First-principles data

When CaYSe2 in R-3m is calculated with LDA, the density of states within about 0.2 eV of the Fermi level is 0.350 states/eV per atom and the mean Fermi velocity is 6.621 10⁵ m/s.

When α-elemental nitrogen in Pa-3, #205 (under 1.5 GPa) is calculated with rev-vdW-DF2 (remark: doubtful: the pseudopotential, basis or grid may have caused an error), the mean electron effective mass is 1.44 m_e.

When MgBeSnPbP4 in Aem2 is calculated with r2SCAN, the density is 4.374 g/cm³, the mean distance to the nearest neighbour is 2.323 Å, the lattice constant a is 7.958 Å, the lattice constant b is 7.979 Å and the lattice constant c is 11.55 Å.

When AlPGeS in P3m1 is calculated with rev-vdW-DF2, the theoretical smallest direct gap is 1.484 eV.

We ran MACE-MPA-0+D3(BJ) (machine-learned potential) on P8Se11S in P1 and found that its formation energy is -0.01 eV/atom.

When Ga2BPAs2 in Imm2, #44 is calculated with r²SCAN+D3(BJ), the mean electron effective mass is 0.31 m_e.

We ran rVV10 on C6H5AsO3 in P21/m, #11 (under 1 GPa) (remark: doubtful: two programs disagree under rVV10) and found that its mean electron effective mass is 1.75 m_e.

We ran optB86b-vdW on Ta4AuC2As in P-6m2, #187 ((0001) plane strained biaxially by +1.6%) and found that its density of states within about 0.2 eV of the Fermi level is 0.319 states/eV per atom.